compound; case; theory; centre-to-ligand As–Cl distance [Å]; As-N internuclear distance [Å]; angle Cl-As-Cl [°]; angle Cl-As-N [°]
gaseous AsCl2(hmds)⁻; doublet, anion of: (bis(trimethylsilyl)amino)dichloroarsine; ωB97X-D3(BJ); 2.498; 1.838; 176; 92